Simulation summary

At the LAK on r2SCAN geometries level, an O atom (bonded to 1 In, 2 Ga and 1 Zn; 3.81 Å from the defect) at interstitial H (charge -1; as a hydroxyl; nearest metals Zn at 2.4 Å, Ga at 2.5 Å, In at 2.6 Å, In at 2.7 Å and Zn at 3.0 Å) in InGaZnO4 quenched into the amorphous state at 3 K ps⁻¹ (remark: such values missed their lab check; a learned potential made the glass; it may ionize in a larger cell; metals trap two of the electrons, and in HSE06 such forms are almost never as stable as charge +1; includes a lasting rearrangement of the glass) shows a nuclear quadrupole coupling constant C_Q of ¹⁷O of 2.99 MHz.